At the hybrid DFT (HSE06) level, a Se_{Cl} center (4-fold site) in MgH₂OCl₂ (No. 62) (Se doping level: 12.5%) (remark: doubtful) shows a calculated widest gap in the density of states around EF of 3.300 eV, a total magnetic moment per cell of 0.333 μB and a maximum site-projected spin moment of 0.188 μB. According to DFT-PBEsol, a P_{S} center in ordered HgS₀.₂₅Se₀.₇₅ (No. 156) (1 in every 4 substituted) has a calculated electronic gap between occupied and empty levels of 0.000 eV. At the hybrid DFT (HSE06) level, Au6CuAl2 (Fmmm) shows a density of electronic states g(E) within roughly 0.2 eV on either side of the Fermi level of 0.238 states/eV per atom. According to r2SCAN+D3(BJ), Al₄Se₃SCl₄ (No. 156) has a bulk modulus of 26 GPa. According to DFT (r2SCAN), an Al_{B} center (site 1 of 3) in YB₄ (No. 127) (1 in every 32 substituted) has a density of electronic states g(E) within roughly 0.4 eV on either side of the Fermi level of 0.122 states/eV per atom. At the DFT (r2SCAN) level, the (101̄0) facet of Sn₂InPd₂Au (No. 164) (7.9 Å thick film) shows a γ_surf of 0.53 J/m^2. At the HSE12s level, the (101) facet of Sn₄CuCo (No. 123) (10.8 Å thick film) (remark: doubtful: the cells may be in different spin or electronic states, so their differences needn't come from the stated change) shows an E_vac − EF of 4.46 eV. At the DFT-PBEsol level, a Cl_{S} center in a sheet of SrS₂O₆ (Cl doping level: 25%) (remark: doubtful) shows an ionisation energy of 6.42 eV. At the DFT-PBEsol level, ordered ZnSiP₁.₅Sb₀.₅ (No. 5) shows a Voigt–Reuss–Hill shear modulus of 47.54 GPa, a VRH Young's modulus of 119.2 GPa, a Poisson's ratio (Hill) of 0.254, a longitudinal sound velocity vl (polycrystalline) of 5.956 km/s, a vt (polycrystal) of 3.421 km/s and a Debye temperature (elastic) of 413.2 K. According to AM05, Pd₃Au₄FeMn (No. 8) has a density of electronic states g(E) within roughly 0.4 eV on either side of the Fermi level of 0.604 states/eV per atom, a spin polarisation in the vicinity of the Fermi level of -47.08 % and a maximum site-projected spin moment of 3.896 μB. At the hybrid DFT (HSE06) level, Na₆Rb₃SbAs₂O₁₂ (No. 23) (remark: doubtful: it includes the strain energy of another functional's geometry) shows a mixing enthalpy with respect to I4̄2m RbNa₂SbO₄ and I4̄2m RbNa₂AsO₄ of 3.446 meV per atom. At the DFT-PBEsol level, the (101̄0) facet of Co₃Fe₂Ge (No. 164) (6.9 Å thick film) shows a magnetic moment per atom of 1.56 μB/atom.